Computed values

- Sr8Cu3In4N5 (Immm, #71): r2SCAN + SOC (remark: The undoped crystal's own electrons and holes change the coefficient by 10 μV/K or more up to 10²⁰ per cm³ at 300 K, up to 10²⁰ at 600 K and up to 10²¹ at 900 K, and the second set's often at heavier doping and lower temperature too. Those values, of which some even have their sign reversed, hang on the overlap, and on giving electrons and holes the same relaxation time. r2SCAN can close a real gap) undoped carriers of each sign (300 K) 1.5e+21 per cm³, undoped carriers of each sign (600 K) 1.6e+21 per cm³, undoped carriers of each sign (900 K) 1.6e+21 per cm³